Simulation summary

According to HSE06+D3, CdAlSbTe (R3m) has a calculated Eg (direct) of 2.01 eV, a calculated electronic band gap Eg with SOC included of 1.75 eV, a ρ_calc of 5.30 g cm⁻³ and a decomposition energy ΔEd (compound minus competing phases) of 17 meV atom⁻¹.

At the DFT (r2SCAN) level, the TiPt2Cd (112) surface (I4/mmm) (remark: on (112), with the saddle 0.02 eV below the gas) shows an activation barrier Ea for dissociative adsorption of H2(g) calculated with the r2SCAN functional of 0 eV.

At the r2SCAN+U+rVV10 level, the Mn13Ge2I24 (001) surface (P-1) shows an E_vac − E_VBM of 5.39 eV.

According to DFT (r2SCAN), the NdNi2Ge2 (001) surface (I4/mmm) (non-spin-polarized) has a specific surface energy of 1.43 J m⁻².